Calculated properties

an O vacancy with added S near the interface of amorphous HfO2 on amorphous In2O3, 2.0 Å into the amorphous HfO2 from interface 1 by HSE06 (remark: one site in one model; a lower state of another sort isn't counted; a lower structure may be missing; includes a wider rearrangement of the stack; not checked against measurements) -> passivation energy ΔE_pass relative to solid orthorhombic S8 (negative = exothermic), E_F at midgap of amorphous In2O3 -3.62 eV, passivation reaction energy (negative if exothermic) from H2S, releasing H2, Fermi level at mid-gap of amorphous In2O3 -3.20 eV
an O vacancy with added S near the interface of amorphous HfO2 on amorphous InGaZnO4, 0.8 Å into the amorphous InGaZnO4 from interface 1 by HISS (remark: one site in one model; a nearby site is lower; a lower state of another sort isn't counted; includes a wider rearrangement of the stack; a lower structure may be missing; the passivant doesn't stay bonded at the defect; an unsure charge correction; not checked against measurements) -> passivation energy ΔE_pass relative to solid orthorhombic S8 (negative = exothermic), E_F at midgap of amorphous InGaZnO4 -3.02 eV, passivation reaction energy (negative if exothermic) from H2S, releasing H2, Fermi level at mid-gap of amorphous InGaZnO4 -2.52 eV